Q: What does r2SCAN+rVV10 give for C2/c BiO2 (100)/P-43m Cu3VS4 (100)?
A: The shortest film–substrate distance is 1.97 Å.

Task: estimate the r2SCAN+rVV10 result for Pnnm PtGe2 (010)/Cmc21 Si2N2O (100).
Answer: shortest film–substrate distance 1.84 Å

Q: What does r2SCAN+rVV10 give for P6/mmm YCu5 (10-10)/P63mc CdS (10-10)?
A: The shortest film–substrate distance is 2.24 Å and the interface dipole is -0.901 eV.

Q: What does r2SCAN+rVV10 give for I4/mcm W5Si3 (101)/R-3m Ba3P2O8 (0001)?
A: The shortest film–substrate distance is 2.07 Å and the interface dipole is 3.66 eV.

Q: What does r2SCAN+rVV10 give for Cmc21 WP2 (021)/P42/mnm MgH2 (110), coincidence cell 3?
A: The shortest film–substrate distance is 1.41 Å and the interface dipole is 1.85 eV.

Q: What does r2SCAN+rVV10 give for Fm-3m Al (110)/Cm AlGa3N4 (010) [wurtzite (11-20)]?
A: The shortest film–substrate distance is 1.87 Å and the interface dipole is -0.0604 eV.

Q: What does r2SCAN+rVV10 give for Im-3m Fe(110) on P-4m2 AlGaAs2(112) [zincblende (110)], fit 2?
A: The shortest film–substrate distance is 2.41 Å and the interface dipole is 0.599 eV.

Q: What does r2SCAN+rVV10 give for R3m NiS (11-20)/P21/m HfS3 (001), coincidence cell 2?
A: The shortest film–substrate distance is 3.23 Å and the interface dipole is 0.173 eV.

Task: estimate the r2SCAN+rVV10 result for Fm-3m Cu (111)/P-3m1 BaMg2Bi2 (0001).
Answer: shortest film–substrate distance 2.62 Å and interface dipole 1.89 eV

Q: What does r2SCAN+rVV10 give for Fm-3m Pt(100) on R-3m CuCrO2(1-102)?
A: The shortest film–substrate distance is 2.13 Å and the interface dipole is 1.30 eV.

Task: estimate the r2SCAN+rVV10 result for Cmcm ZrTe5 (010)/Pmn21 Ag3PSe4 (010).
Answer: shortest film–substrate distance 3.23 Å and interface dipole -0.174 eV

Q: What does r2SCAN+rVV10 give for Pm-3n V3Ge (100)/I-43d Bi4Si3O12 (100)?
A: The shortest film–substrate distance is 1.75 Å and the interface dipole is -1.68 eV.

Task: estimate the r2SCAN+rVV10 result for P21/c Pd7Se2(100) on Fdd2 PtF4(010).
Answer: shortest film–substrate distance 2.14 Å and interface dipole -4.50 eV

Q: What does r2SCAN+rVV10 give for P63/mmc Ti2AlN(0001) on Pnna GeAsSe(001)?
A: The shortest film–substrate distance is 2.43 Å and the interface dipole is -0.0479 eV.

Q: What does r2SCAN+rVV10 give for R-3m Y2C(10-14) on P4/nmm BiOI(001)?
A: The shortest film–substrate distance is 3.08 Å and the interface dipole is -1.69 eV.

Task: estimate the r2SCAN+rVV10 result for Pm-3m NiAl (110)/I-42d AgGaTe2 (110).
Answer: shortest film–substrate distance 2.31 Å and interface dipole 0.515 eV

Q: What does r2SCAN+rVV10 give for P-3m1 SrMg2Bi2(0001) on P3221 SiO2(10-10)?
A: The shortest film–substrate distance is 1.86 Å.

Task: estimate the r2SCAN+rVV10 result for P63/mmc Hf (10-10)/6H SiC (10-10).
Answer: shortest film–substrate distance 2.20 Å and interface dipole -1.09 eV

Task: estimate the r2SCAN+rVV10 result for Cmcm ScSi (010)/F-43m InSb (110).
Answer: shortest film–substrate distance 2.62 Å and interface dipole -1.79 eV

Q: What does r2SCAN+rVV10 give for Pm-3m NiAl (111)/I41/amd YVO4 (100)?
A: The shortest film–substrate distance is 1.81 Å and the interface dipole is -0.202 eV.

Q: What does r2SCAN+rVV10 give for Fm-3m PtIn2 (110)/I-42d AgGaSe2 (101)?
A: The shortest film–substrate distance is 2.67 Å and the interface dipole is -0.369 eV.

Task: estimate the r2SCAN+rVV10 result for Pm-3m CoGa(110) on Pn-3m Ag2O(110).
Answer: shortest film–substrate distance 1.89 Å and interface dipole 0.494 eV

Q: What does r2SCAN+rVV10 give for Pnma HfSi (110)/F-43m ScNiBi (110)?
A: The shortest film–substrate distance is 2.27 Å and the interface dipole is 0.180 eV.

Task: estimate the r2SCAN+rVV10 result for P63/mmc Hf (0001)/R-3m Th3N4 (0001).
Answer: shortest film–substrate distance 2.14 Å and interface dipole 1.37 eV

Task: estimate the r2SCAN+rVV10 result for C2/c GdNbO4 (110)/Fd-3m Si (111), coincidence cell 3.
Answer: shortest film–substrate distance 1.70 Å

Q: What does r2SCAN+rVV10 give for Im-3m Ta(110) on I4mm Pb2ZrTiO6(110) [perovskite (100)]?
A: The shortest film–substrate distance is 2.04 Å and the interface dipole is 1.91 eV.

Task: estimate the r2SCAN+rVV10 result for Fm-3m PaN (110)/P-4m2 CdZnTe2 (112) [zincblende (110)].
Answer: shortest film–substrate distance 2.61 Å and interface dipole -1.61 eV

Q: What does r2SCAN+rVV10 give for P63/mmc PtSn (10-10)/Pnma CaZrO3 (010), coincidence cell 2?
A: The shortest film–substrate distance is 2.14 Å and the interface dipole is 1.31 eV.

Q: What does r2SCAN+rVV10 give for Fm-3m Pd(111) on P-3m1 La2O2Se(0001)?
A: The shortest film–substrate distance is 2.12 Å and the interface dipole is 1.75 eV.

Task: estimate the r2SCAN+rVV10 result for Fm-3m NbN (100)/I4/mmm Ca4Sb2O (001).
Answer: shortest film–substrate distance 2.44 Å and interface dipole 0.357 eV

Q: What does r2SCAN+rVV10 give for Fm-3m Co2FeGa (111)/F-43m BN (110)?
A: The shortest film–substrate distance is 1.97 Å and the interface dipole is -0.896 eV.

Task: estimate the r2SCAN+rVV10 result for Pm-3m HoHg (110)/R-3c AlF3 (01-12).
Answer: shortest film–substrate distance 2.10 Å and interface dipole -1.45 eV